First-principles data

| Formula | System | Theory | Remark | Result |
|---|---|---|---|---|
| initially unpassivated TiN(100) with oxygen adsorbed to an areal density of 8.4 atoms/nm² | reaction 1/2 O2(g) → O(surface), 0.71 nm² cell | RPBE//r2SCAN+rVV10 | not checked against measurements; a rebuilt layer, which a real surface needn't reach; the slab may be too thin | mean ΔE_rxn from zero up to this coverage -2.91 eV; interval-averaged reaction energy (coverage from 5.6/nm² to the current coverage) -2.87 eV |
| reaction CoCp(CO)2* → Co(cyclo[CCHCHCHCH])(CO)2* + H* on Si-terminated CoSi2(111) precovered with 1.3 Co(Cp) per nm² | 1.49 nm² cell | rev-vdW-DF2 | - | dTS(C-H), breaking bond 1.72 Å; TS imaginary mode frequency with a frozen slab (absolute value) 793 cm⁻¹; net Bader charge of the adsorbate at the transition state -2.38 e; zero-point vibrational energy correction to the forward reaction barrier -0.23 eV |